{"formula": "wurtzite ZnO", "sg": "P63mc", "case": "As on O's site, charge +1, spin 1, about C1 symmetry, nucleus: Zn with 3 O at 1.93 to 1.94 Å and 1 As at 2.47 Å, 2.47 Å from the atom with the most spin", "xc": "DD-PBE0 on HSE06 geometries", "remark": "the isotropic part lacks core polarization", "⁶⁷Zn Fermi contact parameter a [MHz]": -10.2, "⁶⁷Zn dipolar hyperfine coupling T (A∥ = a_iso + 2T) [MHz]": 4.26}
{"formula": "IGZO", "sg": "#10", "case": "substitutional Mn impurity at the Ga site (MnGa), Ga and Zn ordered in rows, charge +1, spin 3/2, about Cs symmetry, nucleus: Zn with 4 O at 1.96 to 2.04 Å, 3.36 Å from the atom with the most spin, mean of 2 alike", "xc": "r2SCAN on HSE06 geometries", "remark": "the isotropic part lacks core polarization", "⁶⁷Zn Fermi contact parameter a [MHz]": 3.58, "⁶⁷Zn dipolar hyperfine coupling T (A∥ = a_iso + 2T) [MHz]": 0.28}
{"formula": "diamond cubic silicon", "case": "complex formed by C on a lattice site and Zn on a lattice site (CSi–ZnSi), charge -1, spin 1/2, about Cs symmetry, nucleus: Zn with 1 C at 2.12 Å and 3 Si at 2.42 to 2.53 Å, part of the defect, 2.51 Å from the atom with the most spin", "xc": "PBEsol on HSE06 geometries", "remark": "the isotropic part lacks core polarization", "⁶⁷Zn Fermi contact parameter a [MHz]": -4.41, "⁶⁷Zn dipolar hyperfine coupling T (A∥ = a_iso + 2T) [MHz]": 6.73}